Computed values

Cs2NiTeO6 (P-3m1, no. 164), at a pressure of 4 GPa
functional: DFT-r2SCAN
average volume per atom: 16.6 A^3/atom